Calculated properties

Within MEAM (force field), the (100) facet of triclinic Ag7Cu2 [P-1] (19.2 Å thick film) (remark: doubtful: a label or description may not fit the structure that was computed) is found to have a surface energy of 0.96 J/m².

The (11-20) facet of hexagonal Au3Ag2In [P-6m2] (5.9 Å thick film) was studied in PBEsol (remark: doubtful), where its density of states within about 0.2 eV of the Fermi level equals 0.362 states/eV per atom.